Calculated properties

Calculations on a nanosheet of Zn2PCl with PBEsol (remark: doubtful) yield an ionization potential (IP) of 4.18 eV.

With PBEsol, we obtain for a nanosheet of MoWSe4 an ionization potential (IP) of 5.25 eV.

Calculations on a nanosheet of WSeTe (biaxially strained in plane by +2%) with PBE0@PBE (remark: doubtful) yield an ionization potential (IP) of 5.91 eV.

Calculations on a sheet of MgBi2Se4 (on the lattice of MgIn2Se4) with PBEsol yield an ionization potential (IP) of 4.94 eV.

With PBE, we obtain for a nanosheet of GaS an ionization potential (IP) of 6.20 eV.

Calculations on a nanosheet of GaSe with PBE yield an ionization potential (IP) of 5.81 eV.

Calculations on a sheet of BiSb5Se9 with PBE0@PBE yield an ionization potential (IP) of 6.11 eV.

With MS2, we obtain for a sheet of MoSSe (remark: doubtful) an ionization potential (IP) of 6.16 eV.

Calculations on a sheet of InSb3Te6 (on the lattice of BiSb3Te6) with PBEsol (remark: doubtful) yield an ionization potential (IP) of 5.20 eV.

With PBE, we obtain for a nanosheet of ZnO an ionization potential (IP) of 4.28 eV.

Calculations on a nanosheet of GeS (biaxially strained in plane by +2.4%) with LDA yield an ionization potential (IP) of 5.55 eV.

With LDA, we obtain for a nanosheet of Sb2Te3 (biaxially strained in plane by -3%) an ionization potential (IP) of 4.77 eV.